Calculated properties

Formula & System & Theory & Remark & Average interfacial Ru-O bond length (added atoms to substrate) [Å] \\
\hline
hcp Ru(10-11) with one adsorbed O atom per cell & cut with its top layer 0.34 Å above the next, 105 Å² surface cell & r²SCAN & - & 2.01 \\
hcp Ru(11-20) under a thin melt-quenched SiO2 layer deposited with about 4 extra O atoms per nm² & 41×10¹⁴ atoms/cm² in the layer, 2-sample average, 80 Å² lateral cell & r²SCAN & a learned potential made the layer & 2.12 \\